Calculated properties

cubic Zr3Ga (space group #223) / DFT (r2SCAN) / modulus of elasticity in shear 54.1 GPa / Young's modulus E 139 GPa / negative ratio of transverse to axial strain 0.28 / crystallographic density D_x 6.85 g/cm^3 / K 105 GPa / universal anisotropy index A^U 0.11
SrCaCuO3 (space group C2/m) / DFT (r2SCAN) / modulus of elasticity in shear 64.7 GPa / Young's modulus E 164 GPa / negative ratio of transverse to axial strain 0.26 / crystallographic density D_x 4.93 g/cm^3 / K 113 GPa / universal anisotropy index A^U 0.54